DFT results

When Be substituting for Zn in zinc-blende ZnS (F-43m) (1 in 16) is calculated with r2SCAN, the a is 5.354 angstrom, the mean distance between the dopant and its 4 nearest neighbours is 2.151 angstrom and the ΔV_atom/V_atom is -1.698 %.
We ran r2SCAN on a Pb(Cr) center (site 2 of 2) in GeCr₂VSe₆ (R3) (1 in 8) and found that its a is 6.508 angstrom, its unit-cell parameter c is 17.56 angstrom, its mean distance between the dopant and its 6 nearest neighbours is 2.847 angstrom and its ΔV_atom/V_atom is 3.342 %.
When TaVW4 (P4/mmm) is calculated with r2SCAN, the a is 3.155 angstrom, the unit-cell parameter c is 9.476 angstrom, the mass density is 17.03 g/cc, the average distance from each atom to its closest neighbor is 2.721 angstrom and the smallest interatomic separation is 2.702 angstrom.
We ran r2SCAN on a Pt(Ir) center (next to 7 Ir and 5 Ti) in Ir₂Ti (C2/m) (1 in 24) and found that its a is 8.599 angstrom, its lattice parameter b is 3.892 angstrom, its unit-cell parameter c is 5.419 angstrom, its mean distance between the dopant and its 12 nearest neighbours is 2.755 angstrom and its ΔV_atom/V_atom is 0.173 %.
We ran r²SCAN+D3(BJ) on a Ga(Pt) center (next to 6 Se) in PtSeTe (C2/m) (1 in 12) and found that its a is 12.60 angstrom, its lattice parameter b is 3.879 angstrom, its unit-cell parameter c is 12.43 angstrom, its mean distance between the dopant and its 6 nearest neighbours is 2.602 angstrom and its ΔV_atom/V_atom is 0.262 %.
When Ni₉Co₃Fe₂Mn₂ (Pmm2) is calculated with PBEsol, the a is 3.490 angstrom, the lattice parameter b is 3.518 angstrom and the unit-cell parameter c is 13.85 angstrom.
When Ni₅AsTe₂ (I4/mmm) is calculated with r²SCAN+D3(BJ), the a is 3.710 angstrom, the unit-cell parameter c is 18.53 angstrom, the mass density is 8.119 g/cc, the average distance from each atom to its closest neighbor is 2.461 angstrom and the average spacing between neighboring layers is 9.267 angstrom.
We ran r²SCAN+D3(BJ) on NbMo3Se6Te2 (P1) and found that its a is 3.363 angstrom, its lattice parameter b is 5.873 angstrom and its unit-cell parameter c is 13.85 angstrom.
We ran HSE06 on ordered Cd₀.₄Zn₀.₆Se₀.₄Te₀.₆ (Cm) and found that its a is 14.34 angstrom, its lattice parameter b is 4.348 angstrom, its unit-cell parameter c is 10.62 angstrom, its mass density is 5.521 g/cc, its average distance from each atom to its closest neighbor is 2.585 angstrom and its lattice parameter β (conventional cell) is 119.1 °.
When Cu₂NiCo (P3m1) is calculated with r2SCAN, the a is 2.486 angstrom and the unit-cell parameter c is 16.43 angstrom.
When a Ba(Sr) center in PdMg₂Sr (Cmcm) (1 in 8) is calculated with r2SCAN (remark: doubtful: the k-mesh, or the interpolation on it, may be too coarse), the a is 4.372 angstrom, the lattice parameter b is 11.42 angstrom and the unit-cell parameter c is 8.213 angstrom.
We ran r2SCAN on In₂YBa (P4/mmm) and found that its a is 3.982 angstrom and its unit-cell parameter c is 8.071 angstrom.